First-principles data

With LDA, we obtain for layered hexagonal (held flat) Al0.75Sc0.25N with Ca on 4.17% of the cation sites and O on 4.17% of the anion sites (stress-free, one quasi-random Al34Sc12Ca2N46O2 cell) (remark: not checked against measurements) a lattice constant a of 3.390 angstrom and a c-axis lattice parameter of 4.262 angstrom.
With r2SCAN+rVV10, we obtain for rs-ZnO with 8.33 cation% Na and 8.33 cation% Y (stress-free, one quasi-random Zn40Na4Y4O48 cell) (remark: not checked against measurements) a lattice constant a of 4.333 angstrom.
With r2SCAN, we obtain for wurtzite ZnO with Na on 16.7% of the cation sites and Y on 16.7% of the cation sites (stress-free, one quasi-random Zn32Na8Y8O48 cell) (remark: not checked against measurements) a lattice constant a of 3.405 angstrom and a c-axis lattice parameter of 5.177 angstrom.
With r2SCAN, we obtain for layered hexagonal (held flat) AlN with Ca on 16.7% of the cation sites and Ti on 16.7% of the cation sites (clamped to the wurtzite phase's (0001) plane at 0% biaxial strain, one quasi-random Al32Ca8Ti8N48 cell) (remark: not checked against measurements) a lattice constant a of 3.254 angstrom and a c-axis lattice parameter of 4.564 angstrom.